Simulation summary

At the r²SCAN level, TaW on amorphous HfO2 (remark: a learned potential made the glass) shows a work function of the parted electrode of 4.08 eV and a unrelaxed work of separation of 3.50 J/m².